compound  space group  functional  number of electrons in occupied 4d states per Rh atom  DOS-weighted average of E − EF over occupied Rh 4d states [eV]  number of electrons in occupied 5s states per Te atom  DOS-weighted average of E − EF over occupied Te 5s states [eV]  number of electrons in occupied 5p states per Te atom  DOS-weighted average of E − EF over occupied Te 5p states [eV]
Rh3Te2  Cmcm  r2SCAN meta-GGA  8.4  -2.61  1.7  -13.03  3.9  -5.24